Computed values

| Crystal | Space group | System | observed | Method | Remark | Result |
|---|---|---|---|---|---|---|
| triuranium silicide (U$_3$Si) | I4/mcm, no. 140 | - | - | DFT (PBEsol) | - | near-Fermi-level density of states (DOS, window half-width ≈ 0.2 eV) 2.096 states/eV per atom; ΔE relative to Pm$\bar{3}$m -31.49 meV/atom |
| NbB3 | R-3m | - | - | TM | - | near-Fermi-level density of states (DOS, window half-width ≈ 0.2 eV) 0.097 states/eV per atom |
| Al2 C3 Hf2 | C2/m, no. 12 | - | - | DFT (r2SCAN) | - | near-Fermi-level density of states (DOS, window half-width ≈ 0.2 eV) 0.251 states/eV per atom |
| Au4 Zr1 | I4/m, no. 87 | ε$_{biax}$ = -1% in the (001) plane | - | optB86b-vdW | - | near-Fermi-level density of states (DOS, window half-width ≈ 0.2 eV) 0.391 states/eV per atom |
| Ti4O5 | I4/m | +1% biaxial strain in the (100) plane | - | DFT (PBEsol) | - | near-Fermi-level density of states (DOS, window half-width ≈ 0.2 eV) 0.440 states/eV per atom; E$_{strain}$ 2.894 meV/atom; half-trace of the in-plane stress tensor (compression negative) 4.582 GPa |
| Co4 Fe3 | R3, no. 146 | - | - | hybrid DFT (HSE06) | - | near-Fermi-level density of states (DOS, window half-width ≈ 0.2 eV) 0.260 states/eV per atom; spin polarisation in the vicinity of the Fermi level -24.69 %; highest spin moment of any atom 3.146 μB |
| Hf1 S1 Te5 Zr2 | Cm, no. 8 | - | - | sX-LDA | - | near-Fermi-level density of states (DOS, window half-width ≈ 0.2 eV) 0.170 states/eV per atom |
| Ag5Li3 | P4/mmm | +1% biaxial strain in the (110) plane, other dimensions held | - | v2-sregTM | - | near-Fermi-level density of states (DOS, window half-width ≈ 0.2 eV) 0.348 states/eV per atom |
| rock-salt InP | Fm-3m | - | InP (F-43m): shear modulus 33 GPa, Young's modulus 95 GPa (polycrystal) | DFT (r2SCAN) | - | near-Fermi-level density of states (DOS, window half-width ≈ 0.2 eV) 0.504 states/eV per atom; average v$_F$ 7.079 10⁵ m/s; VRH shear modulus G 41.51 GPa; Young's modulus (Voigt–Reuss–Hill average) 107.1 GPa; C$_{11}$ 160.6 GPa; C$_{12}$ 47.02 GPa |
| Co8 Ni1 Pd1 | P3m1, no. 156 | - | - | DFT (r2SCAN) | - | near-Fermi-level density of states (DOS, window half-width ≈ 0.2 eV) 0.656 states/eV per atom; spin polarisation in the vicinity of the Fermi level -60.77 %; highest spin moment of any atom 1.907 μB |
| V2CrGaO6 | R3 | - | - | vdW-DF-C09 | - | near-Fermi-level density of states (DOS, window half-width ≈ 0.2 eV) 0.515 states/eV per atom; spin polarisation in the vicinity of the Fermi level 100 %; highest spin moment of any atom 2.327 μB |
| Pb3 Pd1 Sr1 | I4mm, no. 107 | cell parameters taken from SrPdSn$_3$ | - | OFR2 | doubtful | near-Fermi-level density of states (DOS, window half-width ≈ 0.2 eV) 0.314 states/eV per atom |
| W2Ru7Ir | P3m1 | - | - | v2-sregTM | - | near-Fermi-level density of states (DOS, window half-width ≈ 0.2 eV) 0.835 states/eV per atom |
| C5 Cr1 Mo2 Zr2 | R3m, no. 160 | - | - | DFT (r2SCAN) | - | near-Fermi-level density of states (DOS, window half-width ≈ 0.2 eV) 0.237 states/eV per atom; spin polarisation in the vicinity of the Fermi level 0.56 %; highest spin moment of any atom 2.214 μB |
| Cd3 Mg1 Se4 | C2/m, no. 12 | +1% [100] uniaxial strain | - | vdW-DF | - | near-Fermi-level density of states (DOS, window half-width ≈ 0.2 eV) 0.062 states/eV per atom |
| PtCoNi | P3m1 | - | - | AM05 | - | near-Fermi-level density of states (DOS, window half-width ≈ 0.2 eV) 1.159 states/eV per atom; spin polarisation in the vicinity of the Fermi level -66.97 %; highest spin moment of any atom 1.882 μB |
| Ge1 In2 P4 Sn1 | Fmm2, no. 42 | ε$_{biax}$ = -3% in the (001) plane | - | DFT-LDA | - | near-Fermi-level density of states (DOS, window half-width ≈ 0.2 eV) 0.167 states/eV per atom |
| Co1 Fe1 Ge1 Re1 | F$\bar{4}$3m, no. 216 | - | - | DFT (PBEsol) | - | near-Fermi-level density of states (DOS, window half-width ≈ 0.2 eV) 0.916 states/eV per atom; average v$_F$ 2.290 10⁵ m/s; spin polarisation in the vicinity of the Fermi level 14.96 %; highest spin moment of any atom 1.614 μB |
| Cr1 Mn1 W2 | Fm$\bar{3}$m, no. 225 | - | - | SOGGA11 | - | near-Fermi-level density of states (DOS, window half-width ≈ 0.2 eV) 0.894 states/eV per atom; average v$_F$ 3.083 10⁵ m/s; C$_{12}$ 181.3 GPa; C$_{44}$ 98.66 GPa |
| Ca2 Ga3 Hg4 Mg1 | P$\bar{4}$m2, no. 115 | - | - | DFT-LDA | - | near-Fermi-level density of states (DOS, window half-width ≈ 0.2 eV) 0.395 states/eV per atom |
| Ba1 Cu2 Pt3 | P6/mmm, no. 191 | -2.4% [0001] uniaxial strain | - | DFT (PBEsol) | - | near-Fermi-level density of states (DOS, window half-width ≈ 0.2 eV) 0.575 states/eV per atom; E$_{strain}$ 6.569 meV/atom; uniaxial stress (tension positive) -4.282 GPa |
| Al1 In3 N3 Sb1 | Pm, no. 6 | cell parameters taken from Ga$_3$AlN$_3$Sb | - | DFT (PBEsol) | - | near-Fermi-level density of states (DOS, window half-width ≈ 0.2 eV) 0.236 states/eV per atom |
| Co1 Hf2 | I4/mcm, no. 140 | - | - | TPSS | - | near-Fermi-level density of states (DOS, window half-width ≈ 0.2 eV) 1.013 states/eV per atom |
| Ag4 Ba1 Y1 | F$\bar{4}$3m, no. 216 | cell parameters taken from BaYPt$_4$ | - | DFT (PBEsol) | - | near-Fermi-level density of states (DOS, window half-width ≈ 0.2 eV) 0.800 states/eV per atom |
| Hf2 S2 Se4 Ta1 | P3m1, no. 156 | - | - | DFT-LDA | - | near-Fermi-level density of states (DOS, window half-width ≈ 0.2 eV) 0.324 states/eV per atom |
| C1 Hf4 N1 | I$\bar{4}$m2, no. 119 | cell parameters taken from Ti$_4$CN | - | N12 | - | near-Fermi-level density of states (DOS, window half-width ≈ 0.2 eV) 0.410 states/eV per atom |
| Ag1 Mn1 S2 | R3m, no. 160 | - | - | SCAN | - | near-Fermi-level density of states (DOS, window half-width ≈ 0.2 eV) 0.329 states/eV per atom; average v$_F$ 3.067 10⁵ m/s |
| Ge2Si5C | P3m1 | at 3 GPa | - | M11-L | - | near-Fermi-level density of states (DOS, window half-width ≈ 0.2 eV) 0.054 states/eV per atom |
| Mg1 Sn1 | Pm$\bar{3}$m, no. 221 | - | - | DFT (r2SCAN) | - | near-Fermi-level density of states (DOS, window half-width ≈ 0.2 eV) 0.459 states/eV per atom |
| VRu2WN4 | P3m1 | - | - | TASK | - | near-Fermi-level density of states (DOS, window half-width ≈ 0.2 eV) 0.659 states/eV per atom |
| TaRuCo2 | I4/mmm | +1.6% biaxial strain in the (001) plane | - | LDA (VWN) | - | near-Fermi-level density of states (DOS, window half-width ≈ 0.2 eV) 0.965 states/eV per atom; average v$_F$ 2.666 10⁵ m/s |
| Al4 Hf1 Ir5 | P4/mmm, no. 123 | - | - | BLYP | - | near-Fermi-level density of states (DOS, window half-width ≈ 0.2 eV) 0.225 states/eV per atom |